compound, space group, theory, formation energy per atom [eV atom⁻¹]
La3CoZn, "C2/m, No. 12", r2SCAN meta-GGA, -0.1
C5H7Cl2N5O, "Pnma, No. 62", r2SCAN+rVV10, -0.4
Fe2B7, "Pbam, No. 55", r2SCAN meta-GGA, -0.1
Ag6ZnAl3, "P21/m, No. 11", r2SCAN meta-GGA, 0.0
YOsGeSi, "P21/m, No. 11", r2SCAN meta-GGA, -0.8
BaMg2Ge2, "I4/mmm, No. 139", r2SCAN meta-GGA, -0.6
NbPtSe5, "Cmcm, No. 63", r2SCAN+rVV10, -0.6
Ca2Pd2In, "Cmmm, No. 65", r2SCAN meta-GGA, -0.7
Cs5RbH6, "C2/m, No. 12", r2SCAN+rVV10, -0.3
Y5Fe2Zn, I4/mcm, r2SCAN meta-GGA, 0.0
Tb(HSeO3)(SeO3)·2H2O, P212121, r2SCAN+rVV10, -1.5
LaRhAg, Cmcm, r2SCAN meta-GGA, -0.5
Ag13Al5, "Pm, No. 6", r2SCAN meta-GGA, 0.0
Sc4PtSnO, "Cmcm, No. 63", r2SCAN meta-GGA, -1.5
Cs2IrI2Cl4, I4/mmm, r2SCAN+rVV10, -1.3
Ca2Cu3In, "Fmmm, No. 69", r2SCAN meta-GGA, -0.1
La2Fe14B, "P42/mnm, No. 136", r2SCAN meta-GGA, 0.0
LaAuGa3, "I4mm, No. 107", r2SCAN meta-GGA, -0.7
Be(NH3)2F2, "P21/c, No. 14", r2SCAN+rVV10, -1.3
Li4Pu3ZrS8, R-3m, r2SCAN meta-GGA, -1.9
Na2CuSiS4, "I-4, No. 82", r2SCAN meta-GGA, -0.9
ThPtSn, "F-43m, No. 216", r2SCAN meta-GGA, -1.2
Na3CrNp3S8, "R-3m, No. 166", r2SCAN meta-GGA, -1.7
Y5Zr, "Amm2, No. 38", r2SCAN meta-GGA, 0.1
Y3Co, "C2/m, No. 12", r2SCAN meta-GGA, 0.0
MgGa4Al3, "Pmma, No. 51", r2SCAN meta-GGA, 0.1
Ca11Re4O24, "I41, No. 80", r2SCAN meta-GGA, -2.7
NiFe(PO4)2, "P21/m, No. 11", r2SCAN+U, -2.0
Gd2Y3S6, "C2/m, No. 12", r2SCAN meta-GGA, -2.4
Mn2O2Se, I4/mmm, r2SCAN meta-GGA, -1.5
CuUCl6, "Cm, No. 8", r2SCAN+rVV10, -1.7
TiIrPdZn, "I-4m2, No. 119", r2SCAN meta-GGA, -0.7